Simulation summary

formula & symmetry & method & remark & E_form [eV per atom] \\
\hline
AgCuIn2Se2Te2 & C2 & LDA & doubtful: it includes the strain energy of another functional's geometry & -0.26 \\
monoclinic Ca2SrBa3F6 & #12 & AM05 & doubtful: it includes the strain energy of another functional's geometry & -2.84 \\
monoclinic MoTa3As4 & #5 & PBEsol & - & -0.51 \\
AuInSn2 & P4/mmm & vdW-DF2 & - & 0.00 \\